Calculated properties

compound	symmetry	theory	mean bond length between the P site and its 4 nearest neighbours [angstrom]
Sn2Ga2Zn2Sb5P	C2	r²SCAN	2.541
Al3InN2P2	Cm	r²SCAN	2.351